First-principles data

At the scalar-relativistic r2SCAN level, a two-atom system of uncharged Y and Cs in free space (Φ = V/V_C, with V_C the bare-nucleus Coulomb repulsion, lowest electronic state found) (remark: not checked against measurements) shows a Coulomb screening factor for atoms 2.4 Å apart of 0.000149, a Coulomb screening factor for atoms 2.6 Å apart of 6.2e-05, a Coulomb screening factor for atoms 2.8 Å apart of 1.03e-05, a Coulomb screening factor for atoms 3 Å apart of -2.23e-05 and a Coulomb screening factor for atoms 3.25 Å apart of -4.64e-05.

At the scalar-relativistic r2SCAN level, a two-atom system of uncharged N and Ga in free space (Φ = V/V_C, with V_C the bare-nucleus Coulomb repulsion, lowest electronic state found) (remark: not checked against measurements) shows a Coulomb screening factor for atoms 1.5 Å apart of -0.000241 and a Coulomb screening factor for atoms 1.6 Å apart of -0.000803.

According to scalar-relativistic r2SCAN, a two-atom system of uncharged H and V in free space (Φ = V/V_C, with V_C the bare-nucleus Coulomb repulsion, lowest electronic state found) (remark: not checked against measurements) has a Coulomb screening factor for atoms 0.05 Å apart of 0.707, a Coulomb screening factor for atoms 0.07 Å apart of 0.630, a Coulomb screening factor for atoms 0.1 Å apart of 0.536, a Coulomb screening factor for atoms 0.125 Å apart of 0.475, a Coulomb screening factor for atoms 0.15 Å apart of 0.425 and a Coulomb screening factor for atoms 0.2 Å apart of 0.349.

According to scalar-relativistic r2SCAN, a two-atom system of uncharged N and Kr in free space (Φ = V/V_C, with V_C the bare-nucleus Coulomb repulsion, lowest electronic state found) (remark: not checked against measurements) has a Coulomb screening factor for atoms 0.125 Å apart of 0.406, a Coulomb screening factor for atoms 0.15 Å apart of 0.351, a Coulomb screening factor for atoms 0.2 Å apart of 0.270, a Coulomb screening factor for atoms 0.25 Å apart of 0.218, a Coulomb screening factor for atoms 0.3 Å apart of 0.176 and a Coulomb screening factor for atoms 0.35 Å apart of 0.141.

At the scalar-relativistic r2SCAN level, an isolated pair of neutral Na and Sc atoms (lowest electronic state found, the interaction energy over the bare nuclei's repulsion) (remark: not checked against measurements) shows a Coulomb screening factor for atoms 0.125 Å apart of 0.430, a Coulomb screening factor for atoms 0.15 Å apart of 0.377, a Coulomb screening factor for atoms 0.2 Å apart of 0.289, a Coulomb screening factor for atoms 0.25 Å apart of 0.226, a Coulomb screening factor for atoms 0.3 Å apart of 0.182 and a Coulomb screening factor for atoms 0.35 Å apart of 0.152.

At the scalar-relativistic r2SCAN level, a two-atom system of uncharged Cs and Lu in free space (Φ = V/V_C, with V_C the bare-nucleus Coulomb repulsion, lowest electronic state found) (remark: not checked against measurements) shows a Coulomb screening factor for atoms 0.9 Å apart of 0.00746, a Coulomb screening factor for atoms 1 Å apart of 0.00536, a Coulomb screening factor for atoms 1.1 Å apart of 0.00390, a Coulomb screening factor for atoms 1.2 Å apart of 0.00288, a Coulomb screening factor for atoms 1.3 Å apart of 0.00215 and a Coulomb screening factor for atoms 1.4 Å apart of 0.00160.

According to scalar-relativistic r2SCAN, a two-atom system of uncharged Ar and Pt in free space (Φ = V/V_C, with V_C the bare-nucleus Coulomb repulsion, lowest electronic state found) (remark: not checked against measurements) has a Coulomb screening factor for atoms 0.7 Å apart of 0.0220, a Coulomb screening factor for atoms 0.8 Å apart of 0.0150 and a Coulomb screening factor for atoms 0.9 Å apart of 0.0102.

According to scalar-relativistic r2SCAN, a two-atom system of uncharged C and Cr in free space (Φ = V/V_C, with V_C the bare-nucleus Coulomb repulsion, lowest electronic state found) (remark: not checked against measurements) has a Coulomb screening factor for atoms 0.35 Å apart of 0.147, a Coulomb screening factor for atoms 0.4 Å apart of 0.121, a Coulomb screening factor for atoms 0.45 Å apart of 0.100, a Coulomb screening factor for atoms 0.5 Å apart of 0.0828, a Coulomb screening factor for atoms 0.6 Å apart of 0.0539 and a Coulomb screening factor for atoms 0.7 Å apart of 0.0342.

At the scalar-relativistic r2SCAN level, a two-atom system of uncharged Al and Y in free space (Φ = V/V_C, with V_C the bare-nucleus Coulomb repulsion, lowest electronic state found) (remark: not checked against measurements) shows a Coulomb screening factor for atoms 1.8 Å apart of 0.00108, a Coulomb screening factor for atoms 2 Å apart of 0.000432, a Coulomb screening factor for atoms 2.2 Å apart of -1.56e-05 and a Coulomb screening factor for atoms 2.4 Å apart of -0.000348.

According to scalar-relativistic r2SCAN, a two-atom system of uncharged Cu and Kr in free space (Φ = V/V_C, with V_C the bare-nucleus Coulomb repulsion, lowest electronic state found) (remark: not checked against measurements) has a Coulomb screening factor for atoms 0.25 Å apart of 0.176, a Coulomb screening factor for atoms 0.3 Å apart of 0.139, a Coulomb screening factor for atoms 0.35 Å apart of 0.107, a Coulomb screening factor for atoms 0.4 Å apart of 0.0848, a Coulomb screening factor for atoms 0.45 Å apart of 0.0686 and a Coulomb screening factor for atoms 0.5 Å apart of 0.0556.

At the scalar-relativistic r2SCAN level, a two-atom system of uncharged Mn and Te in free space (Φ = V/V_C, with V_C the bare-nucleus Coulomb repulsion, lowest electronic state found) (remark: not checked against measurements) shows a Coulomb screening factor for atoms 2.2 Å apart of -0.000283.

According to scalar-relativistic r2SCAN, an isolated pair of neutral Be and Ar atoms (lowest electronic state found, the interaction energy over the bare nuclei's repulsion) (remark: not checked against measurements) has a Coulomb screening factor for atoms 3.5 Å apart of 8.27e-05.

At the scalar-relativistic r2SCAN level, a two-atom system of uncharged Ne and Cl in free space (Φ = V/V_C, with V_C the bare-nucleus Coulomb repulsion, lowest electronic state found) (remark: not checked against measurements) shows a Coulomb screening factor for atoms 2.6 Å apart of 3.31e-05 and a Coulomb screening factor for atoms 2.8 Å apart of -2.15e-06.

At the scalar-relativistic r2SCAN level, a two-atom system of uncharged K and Sn in free space (Φ = V/V_C, with V_C the bare-nucleus Coulomb repulsion, lowest electronic state found) (remark: not checked against measurements) shows a Coulomb screening factor for atoms 0.6 Å apart of 0.0435, a Coulomb screening factor for atoms 0.7 Å apart of 0.0299, a Coulomb screening factor for atoms 0.8 Å apart of 0.0210, a Coulomb screening factor for atoms 0.9 Å apart of 0.0154, a Coulomb screening factor for atoms 1 Å apart of 0.0115 and a Coulomb screening factor for atoms 1.1 Å apart of 0.00871.

According to scalar-relativistic r2SCAN, an isolated pair of neutral Rb and Y atoms (lowest electronic state found, the interaction energy over the bare nuclei's repulsion) (remark: not checked against measurements) has a Coulomb screening factor for atoms 1.3 Å apart of 0.00419, a Coulomb screening factor for atoms 1.4 Å apart of 0.00316, a Coulomb screening factor for atoms 1.5 Å apart of 0.00240, a Coulomb screening factor for atoms 1.6 Å apart of 0.00183, a Coulomb screening factor for atoms 1.8 Å apart of 0.00105 and a Coulomb screening factor for atoms 2 Å apart of 0.000595.

At the scalar-relativistic r2SCAN level, a two-atom system of uncharged Li and Mo in free space (Φ = V/V_C, with V_C the bare-nucleus Coulomb repulsion, lowest electronic state found) (remark: not checked against measurements) shows a Coulomb screening factor for atoms 1.4 Å apart of 0.00488, a Coulomb screening factor for atoms 1.5 Å apart of 0.00389, a Coulomb screening factor for atoms 1.6 Å apart of 0.00304, a Coulomb screening factor for atoms 1.8 Å apart of 0.00162, a Coulomb screening factor for atoms 2 Å apart of 0.000576 and a Coulomb screening factor for atoms 2.2 Å apart of -0.000184.